ZnZr₆Sb₂ (space group P6̄2m)
functional: GGA-PBEsol
compression modulus: 120 GPa

LuScCF2 (space group C2/m)
functional: PET-MAD-S 1.6+D3(BJ) (machine-learned potential)
compression modulus: 102 GPa

TaMoSi2C4 (space group P3m1)
functional: GGA-PBEsol
compression modulus: 222 GPa

Nb₅Te₄ (space group I4/m)
functional: MACE-MPA-0 (machine-learned potential)
compression modulus: 96 GPa

GeS₂ (space group P4₂/nmc)
functional: vdW-DF
compression modulus: 28 GPa
experimental value: GeS2 (amorphous): bulk modulus = 13.5 GPa

Hf5ZrC3N3 (space group Amm2)
functional: MACE-MPA-0 (machine-learned potential)
compression modulus: 291 GPa

TiCr6P4 (space group P-6m2)
functional: PET-OMat-S (machine-learned potential)
compression modulus: 185 GPa

In₃Lu₃Te₅Se (space group Cm)
functional: PET-OMAD-S (machine-learned potential)
compression modulus: 31 GPa

Sn2PtS6 (space group C2/m)
functional: rVV10
compression modulus: 41 GPa

Zn₂HgCdTe₄ (space group P4̄m2)
functional: PET-OMAD-S (machine-learned potential)
compression modulus: 44 GPa

Al₂KCsTe₄ (space group C2)
functional: PET-OMAD-S (machine-learned potential)
compression modulus: 12 GPa

Cu₃FeSb₄Te₄ (space group Pm)
functional: GGA-PBEsol
remark: not the ground state
compression modulus: 52 GPa

TaTiMg (space group P4/nmm)
functional: MACE-MPA-0 (machine-learned potential)
compression modulus: 72 GPa

Y₃Si₄ (space group Cmcm)
functional: HSE
compression modulus: 81 GPa

TiRu3Al2 (space group P-3m1)
functional: PET-OMat-S (machine-learned potential)
compression modulus: 199 GPa

ZnHgSSe (space group Pm)
functional: Stillinger-Weber (force field)
compression modulus: 70 GPa

Ga₂Se₂Te (space group I4₁md)
functional: SG4
compression modulus: 22 GPa

SrCuGaN (space group P4/nmm)
functional: GGA-PBEsol
compression modulus: 85 GPa

Ga₃InTe₂S₂ (space group Pm)
functional: r²SCAN+D3(BJ)
compression modulus: 28 GPa

Zr₂HfSc (space group Pnma)
functional: GGA-PBEsol
compression modulus: 92 GPa